- (CH3)2NNH2* → CH3N(CH2)NH2* + H* on ethylbenzene-precovered Ru(0001) (1.3 molecules/nm²), 1.59 nm² cell, PhEt: ethylbenzene: RPBE//rev-vdW-DF2 intrinsic activation energy of the surface step, from the adsorbed reactant 1.23 eV
- monoclinic HfO2, Hg_Hf, charge -1, spin 1/2, about C1 symmetry, nucleus: O with 3 Hf at 2.13 to 2.20 Å and 1 Hg at 2.36 Å, 2.66 Å from the atom with the most spin: DFT-HSE06 oxygen-17 hyperfine interaction tensor eigenvalue closest to zero -4.52 MHz, principal component of A(¹⁷O) with the second-largest magnitude -4.85 MHz, principal component of A(¹⁷O) with the largest absolute value -49.1 MHz, core-polarization contribution to the ¹⁷O isotropic hyperfine coupling constant 12.5 MHz
- step SiCl* + H* → HCl* + Si* on the (0001) facet of Co: harmonic transition-state theory on r²SCAN+rVV10//rev-vdW-DF2 (remark: the same calculation in rev-vdW-DF2 missed its lab check on barriers; the path's real top is probably higher; only an estimate, as no saddle converged) log₁₀(k1/s⁻¹), forward step, per site with θ = 1 for each adsorbed reactant, T = 200 °C -7.2, log₁₀(k1/s⁻¹), forward step, per site with θ = 1 for each adsorbed reactant, T = 300 °C -3.5, log₁₀(k1/s⁻¹), forward step, per site with θ = 1 for each adsorbed reactant, T = 400 °C -0.9, base-10 logarithm of the per-site reverse rate constant in s⁻¹ at 300 °C and unit coverages 11.6
- amorphous multicomponent oxide with In, Ga and Zn cations in a mole ratio of 2:3:1, O atom (bonded to 2 In and 1 Ga; 2.99 Å from the defect) at an O vacancy with one H 2.5 Å away (charge -1; as H on metal; the missing O was bonded to 2 In, 1 Ga and 1 Zn; the metals nearest to the vacant site are In at 1.6 Å, Ga at 1.7 Å, Zn at 2.3 Å, In at 2.6 Å and In at 3.5 Å): DFT-r2SCAN (remark: such values missed their lab check; a learned potential made the glass; metals trap two of the electrons, and in HSE06 such forms are almost never as stable as charge +1) ¹⁷O C_Q 6.25 MHz, η (EFG) 0.30